Task: estimate the r²SCAN result for Cu2AlGaO4 [Imm2, No. 44].
Answer: mean atomic volume 10 A^3/atom